With transition-state theory on HSE06-D3(BJ)//r²SCAN+rVV10, we obtain for the reaction [C4H9N]H* + HfCp(NMe2)3 → [C4H9N]Hf(C5H5)(NMe2)2* + HNMe2 (HfCp(NMe2)3 = (cyclopentadienyl)tris(dimethylamido)hafnium) at a full inhibitor layer of butylamine (bound by BuNH2 + OH* → C4H10N* + H2O; 4.2 per nm²) on non-crystalline HfO<sub>2</sub> with 6.7 surface OH groups per square nanometer (1.19 nm² cell, gas at 10 Pa) (remark: not checked against measurements; a higher saddle may lie on the way; one patch of a glass that a learned potential made; with estimated vibrations) a Arrhenius activation energy of the reaction from the adsorbed state (250 °C) of 3.13 eV, a log10 of the rate constant of the reaction from the adsorbed state in s⁻¹ (250 °C) of -22.1, a log10 of the reverse rate constant in s⁻¹ (250 °C) of 7.4 and a log10 of the reaction probability per collision (250 °C) of -34.2.